GFN1-xTB (tight binding) run on monoclinic SbGa3P2As2 [Cm, no. 8] finished: shear modulus (Hill average) = 30.84 GPa, Young's modulus (Hill average) = 79.29 GPa, Poisson's ratio (Hill average) = 0.286, longitudinal speed of sound in a polycrystal = 4.478 km/s, transverse speed of sound in a polycrystal = 2.453 km/s, elastic Debye temperature = 290.7 K
HSE06 run on orthorhombic NiCu2Al4 [Cmmm, no. 65], with the lattice vectors of IrCu2Al4 (remark: doubtful: the k-mesh, or the interpolation on it, may be too coarse) finished: shear modulus (Hill average) = 75.22 GPa, Young's modulus (Hill average) = 181.2 GPa